Computed values

Crystal & Space group & Functional & Result \\
\hline
MoZnGa2 & I4/mmm & r²SCAN & plasma frequency 2.16 eV; rms Fermi velocity 5.53 ×10⁵ m/s; resistivity times mean free path 58.8 ×10⁻¹⁶ Ω m²; lowest plasma frequency 2.04 eV; highest plasma frequency 2.40 eV; resistivity times mean free path along best axis 53.6 ×10⁻¹⁶ Ω m² \\
CsLaCdS$_{3}$ & Cmcm, #63 & r²SCAN+rVV10 shifted to the HSE06 gap & onset of direct absorption at 1 per μm 3.69 eV; calculated onset above band gap 0.05 eV; onset of direct absorption at 10 per μm 4.23 eV; direct absorption at 589 nm 0.00 per μm; efficiency of an ideal solar cell 0.5 μm thick by direct absorption 0.6 % \\